Computed values

According to DFT-r2SCAN, Ta7B2 (I-4m2) has a net magnetic moment of 0.00 μB per atom.
At the DFT-r2SCAN level, RuInMg2O6 (R3) shows a net magnetic moment of 0.00 μB per atom.
According to DFT-r2SCAN, Ga4MnV7N4 (P63mc) has a net magnetic moment of 0.16 μB per atom.
At the r2SCAN+rVV10 level, WTiS4 (Cm) (remark: the magnetic order is undecided) shows a net magnetic moment of 0.02 μB per atom.
According to DFT-r2SCAN, PtMn2 (Cmcm) has a net magnetic moment of 0.00 μB per atom.
According to r2SCAN+U+rVV10, VSnO2 (P21/c) (remark: the magnetic order is undecided) has a net magnetic moment of 0.00 μB per atom.
At the DFT-r2SCAN level, MnFeO3 (R3) shows a net magnetic moment of 0.30 μB per atom.
According to r2SCAN+rVV10, TiNiC12F6 (P-3) (remark: the magnetic order is undecided) has a net magnetic moment of 0.10 μB per atom.
At the DFT-r2SCAN level, Mo5V2NbLi4N12 (P-6) shows a net magnetic moment of 0.06 μB per atom.
According to r2SCAN+rVV10, ordered BiTe0.5Se2.5 (P-3m1) has a net magnetic moment of 0.00 μB per atom.
According to DFT-r2SCAN, ScSiO3 (P21/c) has a net magnetic moment of 0.00 μB per atom.
According to DFT-r2SCAN, CrVN (P4/nmm) has a net magnetic moment of 0.00 μB per atom.
At the DFT-HSE06 level, Pa3Bi2LuO12 (C2/m) shows a net magnetic moment of 0.00 μB per atom.
At the DFT-r2SCAN level, PtSr3Te4 (R-3m) shows a net magnetic moment of 0.00 μB per atom.
According to DFT-HSE06, antipovite (Cu5O10P2) has a net magnetic moment of 0.00 μB per atom.
At the DFT-r2SCAN level, TiMnCaN3 (C2/c) shows a net magnetic moment of 0.00 μB per atom.